the short-circuited W(110)/Pca2_1-Hf0.5Zr0.5O2(001)/W(110) heterostructure (8 cation planes thick, ordered alloy, bcc W strained to fit the film, abrupt single-domain model, polarization counted from cubic fluorite, with 1/2 O removed for each outermost cation at its top interface) was studied in r2SCAN+rVV10 (remark: not checked against measurements), where its ferroelectric modulation of the two-interface mean electron barrier (P↑ minus P↓) equals -0.48 eV, its energy of the up-polarized state relative to the down-polarized state equals 0.22 J/m² and its top-electrode bias that makes the up and down polarization states degenerate, to first order equals -0.20 V.